DFT (r2SCAN) gives tetragonal Ga5As4Sb (100) in I-4, #82 (9.1 Å film) a calculated band gap of 1.11 eV. DFT (r2SCAN) gives tetragonal Y2RuNi (110) in P4/mmm, #123 (4.7 Å film) a calculated band gap of 0.00 eV. HISS predicts that trigonal La3Bi2S (11-20) in P-3m1, #164 (4.5 Å film) has a calculated band gap of 0.00 eV. hybrid DFT (HSE06) predicts that tetragonal Hf5Rh4Cu (110) in P4/mmm, #123 (4.6 Å film) has a calculated band gap of 0.00 eV.